Simulation summary

SrMgTe2 (R-3m) by r²SCAN+rVV10 => formation energy per atom -1.48 eV atom⁻¹
K$_4$CuCl$_5$ (Cmcm, #63) by r²SCAN => formation energy per atom -1.88 eV atom⁻¹
Tc3Ge (P63/mmc) by r²SCAN => formation energy per atom 0.06 eV atom⁻¹
Rb$_{31}$Ga(BF$_4$)$_2$Br$_{24}$Cl$_6$ (R3m, #160) by r²SCAN+rVV10 => formation energy per atom -2.19 eV atom⁻¹